Simulation summary

We ran r²SCAN on ScHf2B2 (P4/mbm, #127) and found that its heat of formation is -0.47 eV per atom.

When Nb4V12BeSiB8 (P4/mcc) is calculated with r²SCAN, the total magnetic moment per atom is 0.00 Bohr magnetons per atom.

When ordered Hf0.125Ti0.875 (P6_3/mmc, #194) is calculated with r²SCAN, the heat of formation is 0.09 eV per atom.

We ran r²SCAN on VMoCoAgZnSi (P1, #1) (remark: the magnetic order is undecided) and found that its total magnetic moment per atom is 0.01 Bohr magnetons per atom.

We ran r²SCAN on the (011) Sc2RhIr11Sn2B2 surface (Pmm2, #25) and found that its surface formation energy is 2.22 J m⁻².

We ran r2SCAN+rVV10 on HgSbSe (R-3m, #166) and found that its heat of formation is -0.02 eV per atom.

We ran r²SCAN on Ba3FeTiN4 (Cmce, #64) and found that its average volume per atom is 19.8 Å^3/atom.

When VSCl (P2_1/m, #11) is calculated with r2SCAN+rVV10, the average volume per atom is 19.9 Å^3/atom.